Calculated properties

Compound & Space group & Case & Functional & Calculated energy gap [eV] \\
\hline
W₄Ag & I4/mmm & - & DFT (PBE) & 0.00 \\
In₂GaN₃ & P3m1 & -1.5% (0001) biaxial strain & DFT (PBEsol) & 0.00 \\
Ag4CuAl5 & P-6m2 & at 3 GPa & DFT (PBEsol) & 0.00 \\
BeCd₂SSe₂ & Imm2 & - & WC & 0.92 \\